Simulation summary

compound & symmetry & case & functional & density of states within about 0.2 eV of the Fermi energy [states/eV per atom] \\
\hline
VNbTi$_{2}$Si$_{4}$ & Pmmm & ε$_{biax}$ = -4.5% in the (010) plane, all other strains zero & HSE & 0.286 \\
Ir$_{3}$ZrGe$_{4}$ & Pm & - & r²SCAN & 0.401 \\